First-principles data

Mg2HgAs2 in No. 156 was studied in HSE06 hybrid DFT, where its median energy of the optical transitions equals 3.467 eV. Ga2Se2Te in No. 109 was studied in B3LYP, where its median energy of the optical transitions equals 6.085 eV. Within TASK, CaSb2O4 in No. 12 is found to have a median energy of the optical transitions of 7.875 eV. Within LAK, dimagnesium tricarbide (Mg2C3) in No. 12 is found to have a median energy of the optical transitions of 4.839 eV. ZrS2 in Fm-3m was studied in MS-PBEl, where its median energy of the optical transitions equals 3.550 eV. CeZrS4 in P4/mmm (1 + 1 superlattice) was studied in r2SCAN meta-GGA, where its median energy of the optical transitions equals 2.841 eV. post-perovskite MgGeO3 in Cmcm was studied in GW (G₀W₀@r2SCAN), where its median energy of the optical transitions equals 13.60 eV. Within HSE06+D3(BJ), germanium disulphide (GeS2) in No. 137 is found to have a median energy of the optical transitions of 7.165 eV. Within DFT (PBEsol), Ga2S2Te in No. 109 is found to have a median energy of the optical transitions of 4.944 eV. Within r2SCAN meta-GGA, Mg3ZnSe2S2 in No. 6 ((2+2) SL) is found to have a median energy of the optical transitions of 6.960 eV. ZrHfO4 in I41/a was studied in HSE06 hybrid DFT (remark: doubtful: a label or description may not fit the structure that was computed), where its median energy of the optical transitions equals 10.31 eV. YSeS in No. 59 ((2+2) SL) was studied in HSEsol, where its median energy of the optical transitions equals 6.170 eV. SiGe in P21 (2 + 2 superlattice) was studied in r2SCAN meta-GGA, where its median energy of the optical transitions equals 2.879 eV. Ag2SiSSe2 in Cmc21 was studied in DFT (PBEsol), where its median energy of the optical transitions equals 4.242 eV. Within HSE06 hybrid DFT, dialuminum tritelluride (Al2Te3) in No. 109 is found to have a median energy of the optical transitions of 5.634 eV. Within r2SCAN meta-GGA, cubic strontium metagermanate is found to have a median energy of the optical transitions of 10.09 eV. SnGeSe4 in No. 17 ((2+2) SL) was studied in r2SCAN meta-GGA, where its median energy of the optical transitions equals 4.942 eV. Al2SbAs in P-421m (2 + 2 superlattice) was studied in sX-LDA, where its median energy of the optical transitions equals 4.315 eV. tetragonal scheelite BiVO4 in I41/a was studied in sX-LDA, where its median energy of the optical transitions equals 6.888 eV. NKN (KNaNb2O6) in No. 99 ((2+2) SL) was studied in EV93, where its median energy of the optical transitions equals 5.635 eV. Within B1WC, ScInN2 in No. 65 ((1+1) SL) is found to have a median energy of the optical transitions of 6.751 eV. Ag4Si2TeSSe4 in No. 26 ((2+2) SL) was studied in B3PW91, where its median energy of the optical transitions equals 5.855 eV. SbNbO4 in No. 36 was studied in DFT (PBEsol), where its median energy of the optical transitions equals 5.602 eV. Within HSE06+BSE, Mg4ZnHgAs4 in No. 156 ((1+1) SL) is found to have a median energy of the optical transitions of 2.974 eV. Within HSE06 hybrid DFT, YScC3N6 in No. 11 ((2+2) SL) is found to have a median energy of the optical transitions of 7.832 eV. Ag2SiTeSe2 in No. 36 was studied in DFT (PBEsol), where its median energy of the optical transitions equals 3.578 eV. Within HSE06+BSE, RbCuC2 in No. 131 is found to have a median energy of the optical transitions of 4.090 eV. Cd3S2Se in No. 9 was studied in DFT (PBEsol), where its median energy of the optical transitions equals 5.088 eV. Within HSE06 hybrid DFT, Cu2AlGaS4 in I-4 (1 + 1 superlattice) is found to have a median energy of the optical transitions of 7.420 eV. tetragonal YNbO4 in I41/a was studied in mBEEF, where its median energy of the optical transitions equals 8.620 eV. Within DFT (PBEsol), Rb2CuAuC4 in P4/mmm (3 + 3 superlattice) is found to have a median energy of the optical transitions of 4.416 eV. Within r2SCAN meta-GGA, RbKO2 in C2/m (2 + 2 superlattice) is found to have a median energy of the optical transitions of 10.11 eV.